Calculated properties

1. bare copper(111), reaction [C4H9S]* + SiH3(NSi2H6) → NSi2H6* + [C4H9S]SiH3 at a full inhibitor layer of butanethiol (bound by BuSH → C4H9S* + ½ H2; 6.1 per nm²), less one molecule per cell,, 1.48 nm² supercell: rev-vdW-DF2//r2SCAN+rVV10 (remark: not checked against measurements; an unconfirmed saddle; other bonds change too) apparent barrier (transition state vs. separated reactants) 1.89 eV, E_TS − E_IS, with the adsorbed state as initial state (IS) 2.30 eV